DFT results

At the LDA level, HfN₆Nb₂Ti₂Zr (C2) (remark: doubtful: it includes the strain energy of another functional's geometry) shows a mixing enthalpy with respect to Imm2 ZrTiNbN₃ and Imm2 HfTiNbN₃ of 0.187 meV per atom.